r²SCAN on PBEsol geometries predicts that titanium atoms randomly occupying ruthenium lattice sites in elemental ruthenium (Ru) in P6_3/mmc (6.2 defects per 100 lattice sites) has a rough share of the projected density of states at the Fermi level (on Ru) of 95 % and a rough share of the projected density of states at the Fermi level (on Ti) of 5 %. r²SCAN on PBEsol geometries predicts that germanium atoms randomly occupying tantalum lattice sites in elemental tantalum (Ta) in Im-3m (3.0 defects per 100 lattice sites) has a rough share of the projected density of states at the Fermi level (on Ta) of 100 % and a rough share of the projected density of states at the Fermi level (on Ge) of 0.0 %. r²SCAN on PBEsol geometries predicts that tungsten atoms randomly occupying titanium lattice sites in titanium disilicide (TiSi2) in Fddd (36% of Ti sites, equivalent to 11.9 per 100 total lattice sites) has a rough share of the projected density of states at the Fermi level (on Ti) of 54 %, a rough share of the projected density of states at the Fermi level (on Si) of 15 % and a rough share of the projected density of states at the Fermi level (on W) of 31 %. r²SCAN on PBEsol geometries gives randomly placed Ti atoms on Ni sites in NiSi in Pnma (12.0 per 100 lattice sites, or 24% of the Ni sites) (remark: the lattice partly rebuilt itself on relaxing; a cell changed shape, which a film might not allow) a rough share of the projected density of states at the Fermi level (on Ni) of 52 %, a rough share of the projected density of states at the Fermi level (on Si) of 14 % and a rough share of the projected density of states at the Fermi level (on Ti) of 34 %. r²SCAN on PBEsol geometries predicts that lanthanum atoms randomly occupying silicon lattice sites in lanthanum disilicide (LaSi2) in I4_1/amd (9% of Si sites, equivalent to 6.2 per 100 total lattice sites) (remark: from only two cells; the lattice partly rebuilt itself on relaxing; a cell changed shape, which a film might not allow) has a rough share of the projected density of states at the Fermi level (on La) of 68 % and a rough share of the projected density of states at the Fermi level (on Si) of 32 %. r²SCAN on PBEsol geometries gives ruthenium atoms randomly occupying aluminum lattice sites in scandium trialuminide (Al3Sc) in Pm-3m (8% of Al sites, equivalent to 5.8 per 100 total lattice sites) a rough share of the projected density of states at the Fermi level (on Sc) of 50 %, a rough share of the projected density of states at the Fermi level (on Al) of 21 % and a rough share of the projected density of states at the Fermi level (on Ru) of 29 %. r²SCAN on PBEsol geometries gives randomly placed Sb atoms on Ir sites in Ir in Fm-3m (12.0 per 100 lattice sites) a rough share of the projected density of states at the Fermi level (on Ir) of 98 % and a rough share of the projected density of states at the Fermi level (on Sb) of 2 %. r²SCAN on PBEsol geometries gives indium atoms randomly occupying aluminum lattice sites in copper dialuminide (CuAl2) in I4/mcm (37% of Al sites, equivalent to 24.8 per 100 total lattice sites) a rough share of the projected density of states at the Fermi level (on Cu) of 38 %, a rough share of the projected density of states at the Fermi level (on Al) of 20 % and a rough share of the projected density of states at the Fermi level (on In) of 42 %. r²SCAN on PBEsol geometries predicts that indium atoms randomly occupying tungsten lattice sites in wolfram (W) in Im-3m (12.0 defects per 100 lattice sites) has a rough share of the projected density of states at the Fermi level (on W) of 95 % and a rough share of the projected density of states at the Fermi level (on In) of 5 %. r²SCAN on PBEsol geometries gives indium atoms randomly occupying molybdenum lattice sites in molybdenum (Mo) in Im-3m (3.0 defects per 100 lattice sites) a rough share of the projected density of states at the Fermi level (on Mo) of 99 % and a rough share of the projected density of states at the Fermi level (on In) of 1 %. r²SCAN on PBEsol geometries gives tantalum atoms randomly occupying titanium lattice sites in titanium(III) nitride (TiN) in Fm-3m (6% of Ti sites, equivalent to 2.9 per 100 total lattice sites) a rough share of the projected density of states at the Fermi level (on Ti) of 84 %, a rough share of the projected density of states at the Fermi level (on N) of 12 % and a rough share of the projected density of states at the Fermi level (on Ta) of 4 %.